First-principles data

[r²SCAN] O vacancy with added N near the interface of nitrided SiO2 on the polar faces of 4H-SiC, 0.9 Å past interface 1 into nitrided amorphous SiO₂ on the 4H-SiC(0001) Si face (remark: one site in one model; the same calculation in HSE06 missed its lab check): 0/-1 CTL referenced to the 4H-SiC VBM = 0.95 eV